monoclinic HfO2 (P21/c), Ba on Hf's site next to S on O's site, charge -1, spin 1/2, on the O site with 3 Hf at a mean 2.08 Å, about C1 symmetry, nucleus: Ba with 6 O at 2.36 to 2.61 Å and 1 S at 2.97 Å, part of the defect, 2.97 Å from the atom with the most spin / DD-PBE0 on HSE06 geometries (remark: this charge is never the stable one; the isotropic part lacks core polarization) / isotropic ¹³⁷Ba hyperfine coupling a 53.2 MHz / anisotropic ¹³⁷Ba hyperfine parameter b (A∥ = a + 2b) 19.3 MHz
reaction Si3H8* + Cl* → SiH3SiH2SiH2* + HCl* on Ru/Si-terminated CsCl-type RuSi(110) precovered with 7.2 Cl per nm², 0.97 nm² cell / harmonic transition-state theory on rev-vdW-DF2 (remark: this method missed its lab check on clean surfaces' barriers; the surface itself rearranges; the layer rearranges into a higher form than its reference, and a lower one may exist; it may split as it lands; the barrier may be too high, as the path starts above the reactants' lowest state; the barrier may be too low, as DFT didn't follow the whole path) / log10 of the forward rate coefficient in s⁻¹ per surface site at 200 °C, for unit coverages of the reactants -12.9 / log10 of the forward rate coefficient in s⁻¹ per surface site at 300 °C, for unit coverages of the reactants -8.2 / log10 of the forward rate coefficient in s⁻¹ per surface site at 400 °C, for unit coverages of the reactants -4.9
cleavage of SiH2Cl2* into SiHCl2* + H* on a TaSi2(10-12) slab terminated by Si and pre-covered by 3.9 N(CH3)2 per nm², 1.53 nm² cell / harmonic transition-state theory on r2SCAN+rVV10//rev-vdW-DF2 (remark: the same calculation in rev-vdW-DF2 missed its lab check on clean surfaces' barriers; an adsorbed state may be short-lived; it may split as it lands; the layer rearranges into a higher form than its reference, and a lower one may exist; getting through the layer probably has a higher barrier) / log10(k1/s⁻¹), forward step, T = 200 °C 9.5 / log10(k1/s⁻¹), forward step, T = 300 °C 9.8 / log10(k1/s⁻¹), forward step, T = 400 °C 10.0
β-trisilicon tetranitride, technetium-for-silicon substitution, charge +1, spin 1, about Cs symmetry, nucleus: Si with 4 N at 1.72 to 1.75 Å, 3.09 Å from the atom with the most spin, mean of 2 alike / HSE06 / atomic spin population (Voronoi partitioning) 0.011 electrons / s-projected spin magnetization within the atom's PAW sphere 0.002 electrons / p-projected spin magnetization within the atom's PAW sphere 0.003 electrons / d-projected spin magnetization within the atom's PAW sphere 0.004 electrons
the aqueous cleavage of the Si-O bond of Si(OH)F2-OSiH3 (a cluster model of SiO2) by OH⁻, no further explicit waters, etchant at 1 mol/L, associative path / PBE0-D3(BJ)/SMD//B3LYP-D4 (remark: this method missed its lab check; with so few waters the separated reactants lie too high, so the etchant seems too reactive) / ΔGRC relative to isolated reactants (T = 25 °C) -87.9 kJ/mol / free energy of TS1 (Si–O formation with H transfer) relative to the isolated reactants at 25 °C -13.4 kJ/mol / G_rel of the intermediate (adduct, 25 °C, separated reactants as reference) -108.9 kJ/mol / Gibbs free energy of TS2 (Si–O bond cleavage) relative to the separated reactants at 25 °C -44.8 kJ/mol / Gibbs energy ΔG of the post-reactive complex relative to the reactants at infinite separation (25 °C) -79.6 kJ/mol
adsorbed CH2C(O)CHC(O)O on Pt(111) / rev-vdW-DF2 / net atoms-in-molecules (AIM) charge of the adsorbate -0.63 e / work function change upon adsorption at one adsorbate per 1.29 nm² 0.33 eV / highest harmonic vibrational frequency of the adsorbate 3081 1/cm
amorphous 2:1:2 indium-gallium-zinc oxide, O atom (neighbours Zn at 2.04 Å (which has 5 O), Zn at 2.04 Å (5 O), In at 2.11 Å (5 O), In at 2.13 Å (6 O)), defect-free, quenched sample 5 / r2SCAN ΔSCF (remark: not checked against measurements; a learned potential made the glass) / O 1s core-level binding energy shift relative to the O average in the defect-free film -0.10 eV
the aqueous cleavage of the Ge-Si bond of GeH(SiH3)2-SiH3 (a cluster model of SiGe) by F⁻ with NH4⁺, 3 further explicit waters, etchant at 1 mol/L, its parts already together, direct path with no adduct / LC-ωPBE-D3(BJ)/SMD//B3LYP-D4 (remark: this method missed its lab check; ωB97M-V's barriers for Ge and SiGe are far above those from measured etch rates) / effective activation Gibbs energy at 25 °C (maximum rise above the lowest preceding minimum, reactants included) 191.8 kJ/mol / log10 of the Eyring rate constant per bond (s⁻¹) at 25 °C and 1 M preassociated etchant -20.8
the aqueous reaction HF + Si(OH)3(Si(OH)3) → SiH(OH)3 + SiF(OH)3, undissociated molecules at 1 mol/L in pure water, no explicit solvent / ωB97M-V/C-PCM//B3LYP-D4 (remark: checked against only a few measurements) / Gibbs free energy of reaction at 25 °C -179.1 kJ/mol
germanium (100) surface (2×1) whose dimers each carry one hydrogen atom and one OH group, with all the groups on the same side of the row, Zr atom (in C6H18N3Zr; bonded to 3 N, and to O of the surface) of the adsorbed product of the step O-H* + Zr(NMe2)4 → O-Zr(NMe2)3* + HNMe2, coverage 0.78 per nm² / r2SCAN on r2SCAN+rVV10 geometries (remark: the product may have lower forms) / initial-state Bader charge of Zr (no core hole) 2.40 e / q_Bader(Zr) with the core hole (hole charge included) 2.32 e / adsorbate Bader electron gain in the core-hole state (overstates charge transfer) 0.30
reaction SiH3Cl* → SiH3* + Cl* on Si-terminated PtSi(011) (axes b < a < c) precovered with 3.8 CH3 per nm², 1.58 nm² cell / harmonic transition-state theory on rev-vdW-DF2 (remark: this method missed its lab check on clean surfaces' barriers) / log10(k1/s⁻¹), forward step, T = 200 °C 6.6 / log10(k1/s⁻¹), forward step, T = 300 °C 7.5 / log10(k1/s⁻¹), forward step, T = 400 °C 8.1 / common logarithm of the rate constant of the back reaction in s⁻¹ per site, at 300 °C and unit coverages -4.1 / log10(sr) at 300 °C, with sr the reactive sticking coefficient without blocking by the layer -4.7
W monomer on Ta(110) with a quarter of the first-layer atoms replaced by Pb / RPBE (remark: not checked against measurements; the adatom is metastable, as it's lower once it enters or rearranges the surface; the added element's arrangement is assumed) / hopping barrier along the easiest diffusion direction 1.436 eV
gaseous LaCp2(SH), name: bis(cyclopentadienyl)(sulfanyl)lanthanum / binary-encounter-Bethe (BEB) theory on Hartree-Fock orbitals with an ωB97M-V threshold (remark: not checked against measurements) / electron-impact total ionization cross section (TICS) at 10 eV 1.24 Å² / electron-impact total ionization cross section (TICS) at 12 eV 3.66 Å² / electron-impact total ionization cross section (TICS) at 15 eV 7.06 Å² / electron-impact total ionization cross section (TICS) at 20 eV 13.4 Å² / electron-impact total ionization cross section (TICS) at 30 eV 22.3 Å² / electron-impact total ionization cross section (TICS) at 50 eV 29.5 Å²
amorphous 2:1:3 indium-gallium-zinc oxide, H atom (neighbours Zn at 1.70 Å (which has 3 O), Zn at 1.80 Å (3 O); nearest O at 2.71 and 2.83 Å) at an O vacancy holding one H (charge -1; as H on metal; the missing O was bonded to 2 In and 2 Zn; nearest metals Zn at 1.8 Å, Zn at 1.9 Å, In at 2.4 Å, In at 3.1 Å and Zn at 3.5 Å) / LAK on r2SCAN geometries (remark: such values missed their lab check, which had only other elements; a learned potential made the glass; the structure isn't a minimum in HSE06; it may ionize in a larger cell; metals trap two of the electrons, and in HSE06 such forms are almost never as stable as charge +1) / C_Q(²H) 0.047 MHz / quadrupolar asymmetry parameter ηQ 0.26
substitutional Si at an Al site of the coincidence interface joining Al-terminated θ-phase CuAl2(001) to Ta-terminated WC-structured TaN(0001), one solute atom per 1.08 nm², matched at 3:15 surface cells, rotated by 15°, TaN strained by 0.1% and -3.7% / PBEsol (remark: not checked against measurements; an idealized interface, with no sites tried inside the TaN) / ΔE_seg for the lowest-energy segregation site, bulk CuAl2 substitutional reference (negative = attractive) -0.42 eV
α-cristobalite SiO2(101) with 4.9 single silanols per nm², band of the Hf-O stretch of OH bonded to Hf (mixed with the motion of the slab's own bonds; the higher in wavenumber of 2 such; one mode per cell) at the reacting site before the step O-Hf(C5H5)(OH)2* + H2O → O-Hf(OH)3* + CpH (earlier: HfCp(NMe2)3 binds at O-H and loses NMe2 as HNMe2, then H2O replaces the grafted group's NMe2 with OH, releasing HNMe2 (twice)), 1.6 nm² cell / r2SCAN+rVV10 (remark: less sure, as it couples to atoms that were held) / contribution of the assigned motion to the band 47 %
halite-structured Zn0.67Mg0.33O with a cation-site Li occupancy of 4.17% and compensating oxygen vacancies making up 2.08% of the O sublattice, stress-free, one quasi-random Zn30Mg16Li2O47 cell / HSE06 on r2SCAN+rVV10 geometries (remark: not checked against measurements) / VBM position with the wurtzite VBM as zero, anion-aligned 0.35 eV / CBM relative to wurtzite CBM (aligned at the anions) -0.06 eV
Sc at the Σ13 (510)[001] symmetric tilt grain boundary in bcc Mo, most stable site, one solute atom per 0.76 nm² / r2SCAN / shortest Sc-Mo distance from the solute 3.00 Å / Bader charge on the Sc solute atom 1.50 e / Voronoi volume of the Sc solute 20.1 Å3
wurtzite gallium mononitride (P6_3mc, #186), cobalt-for-gallium substitution, charge +2, no free-carrier scattering, 1e20 defects/cm³ / PBEsol (partly with r2SCAN force constants) + T-matrix and Boltzmann transport (remark: the same calculation in r2SCAN missed its lab check on dopants that give free carriers; the defect's scattering is probably a little low; the change in the bonds probably reaches beyond the atoms calculated; from a small supercell, whose images affect the defect strongly) / κL (⊥ c, 300 K) 154 W/m·K / c-axis lattice thermal conductivity κL at room temperature 147 W/m·K
Re_4 on ML 1T-HfS2, lowest flat-lying form / r2SCAN+rVV10 (remark: the flat form isn't level) / minimum intra-cluster Re-Re bond length 2.27 Å / nearest-neighbor distance to a surface S atom 2.24 Å / total Bader charge of the cluster 1.09 e / cluster-projected net spin moment, Hirshfeld scheme 1.2 μB / adhesion energy from a single-point free-cluster reference at the supported geometry (positive if bound) 8.60 eV
amorphous 3:1:2 indium-gallium-zinc oxide, Zn atom (bonded to 6 O; 3.58 Å from the defect) at an O vacancy (charge 0; the missing O was bonded to 1 In and 2 Zn; nearest metals Zn at 1.7 Å, Zn at 1.8 Å, In at 1.8 Å, In at 3.2 Å and Ga at 3.5 Å) / HSE06 on r2SCAN geometries (remark: such values missed their lab check; a learned potential made the glass) / zinc-67 quadrupolar coupling C_Q 12.2 MHz
Al(CH3)2 adsorbed on Al/Ni-terminated NiAl(110) precovered with 1.2 iPr-amd per nm², 1.64 nm² cell, iPr-amd: N,N'-diisopropylacetamidinate / r2SCAN+rVV10//rev-vdW-DF2 (remark: the same calculation in rev-vdW-DF2 missed its lab check on clean surfaces; the clean surface's cell may differ in width) / ΔE_ads relative to the clean surface (positive = weaker adsorption) 0.09 eV
amorphous indium-zinc oxide (1:1 In:Zn), O atom (bonded to 3 In and 1 Zn; 3.99 Å from the defect) at interstitial H (charge -1; as H on metal; nearest metals In at 1.9 Å, In at 2.0 Å, In at 2.6 Å, In at 3.2 Å and In at 3.5 Å) / r2SCAN (remark: such values missed their lab check; a learned potential made the glass; usually not the lowest form at this charge) / ¹⁷O C_Q -2.45 MHz / quadrupolar asymmetry parameter ηQ 0.21
the reaction Al(EtCp)Cl* → Al(EtCp)* + Cl* on Al/Ru-terminated RuAl(110) / optB88-vdW//rev-vdW-DF2 (remark: this method puts whole depositions too far uphill; an adsorbate's ring lies on the surface, and has nearly left its metal) / reaction energy at infinite separation of the adsorbed species 0.26 eV
OH-terminated MgO(111) with a bridging OH density of 13.1 nm⁻², C atom (in C5H7O2, which has no bond to the surface; bonded to H and 2 C) of reacted acetylacetone (enol) (split into C5H7O2 (with no bond to the surface) and H (on O)), coverage 1.09 per nm² / PBEsol ΔSCF on r2SCAN+rVV10 geometries (remark: not checked against measurements; other products may be lower) / C 1s binding energy shift relative to C bonded to H and 2 C in gas-phase acetylacetone -2.69 eV
gas-phase abstraction Ir(cod)Cp + CH3 → Ir(cyclo[CH2CH2CHCHCH2CHCHCH])Cp + CH4, cod: 1,5-cyclooctadiene / transition-state theory with Eckart tunneling on PBE0-D3(BJ)//ωB97X-D3(BJ) (remark: not checked against measurements) / base-10 logarithm of the limiting high-pressure rate constant k∞ in cm³ molecule⁻¹ s⁻¹ at 100 °C -15.8 / base-10 logarithm of the limiting high-pressure rate constant k∞ in cm³ molecule⁻¹ s⁻¹ at 200 °C -15.4 / base-10 logarithm of the limiting high-pressure rate constant k∞ in cm³ molecule⁻¹ s⁻¹ at 300 °C -15.0 / base-10 logarithm of the limiting high-pressure rate constant k∞ in cm³ molecule⁻¹ s⁻¹ at 400 °C -14.7
3C-carborundum (F-43m, #216), zinc-for-silicon substitution, net spin 1 μB at charge -1 and 0 μB at charge -2 / DD-r2SCAN (remark: such barriers missed their lab check, and real ones can be far lower) / height of the crossing point above the initial-state minimum in the configuration coordinate diagram, electron capture at q = -1 0.22 eV / nonradiative electron capture barrier in the Marcus approximation, charge state -1 before capture 0.32 eV / Marcus hole-capture barrier, q = -2 0.77 eV
stibnite diantimony trisulfide (Pnma, #62), silver-for-antimony substitution, on the 4c site with 6 S neighbours at a mean 2.84 Å / HSE06 (remark: a lower state may be missing; a charge may not be stable; a further charge may be stable) / upper limit of the stable charge-state range 2 e / lowest value of q among the stable charge states -4 e
CuCl(110) slab, reaction Cu(DME)* + Cl* → Cu vacancy + CuCl(DME)(g) (DME = 1,2-dimethoxyethane) at a top Cu atom (originally bonded to 3 Cl), 1.60 nm² cell / HSE06-D3(BJ)//r2SCAN+rVV10 (remark: not checked against measurements; the whole slab distorted, so it may not be the real surface) / energy required for desorption of the etch product 2.33 eV
the reaction cyclo[CCHCHCHCH]* → CHCHCHCHC* on Si-terminated Mo5Si3(110) / harmonic transition-state theory on RPBE//rev-vdW-DF2 / log10(k1/s⁻¹), forward step, T = 200 °C 1.0 / log10(k1/s⁻¹), forward step, T = 300 °C 3.0 / log10(k1/s⁻¹), forward step, T = 400 °C 4.5 / log10(k_−1/s⁻¹), reverse step, T = 300 °C 4.3
pristine ruthenium (0001) substrate, surface Ru atom (bonded to 9 Ru, and to P of the adsorbate; 0.1 Å above the adsorbate-free surface's top heavy atom) beside intact adsorbed PCl3, coverage 0.99 per nm² / r2SCAN+rVV10 (remark: at best metastable, as a reacted form is lower) / min. Ru-Ru bond distance 2.67 Å / largest bond length d(Ru–Ru) 2.77 Å / distance from surface Ru to the bonded P atom of the adsorbate 2.13 Å
cluster of 5 Pd atoms on the bare GaAs(110) surface, lowest form found, unreacted with the surface / r2SCAN+rVV10 (remark: this method missed its lab check; an atom lies within the surface; a larger cell may hold a lower, longer shape; rests on an intact structure that is metastable against reacting with the surface; this method wrongly makes the bulk metal magnetic) / energy per atom above the bulk-metal reference 0.56 eV